Computed values

Task: estimate the PBEsol, for the best-conducting or the mean polarisation result for PrRe4Si2 (Cmmm) (wavelength: 633, thickness: 10) (remark: above a zero of ε1 at 1.16 eV that is too damped to count).
Answer: energy of the lowest-lying plasmon mode for the most conducting or the mean polarization 18.26 eV

Q: What does r2SCAN, for the best-conducting or the mean polarisation give for tetragonal ScAgSn2 (P4/mmm) (remark: above a zero of ε1 at 1.58 eV that is too damped to count)?
A: The energy of the lowest-lying plasmon mode for the most conducting or the mean polarization is 13.35 eV.